{"compound": "Pb2CdS3", "space_group": "Immm", "system": "+1.5% biaxial strain in the (001) plane", "method": "HSE06 hybrid DFT", "remark": "without LO-TO splitting", "highest phonon wavenumber at q = 0 (without LO–TO splitting) [cm^-1]": 232}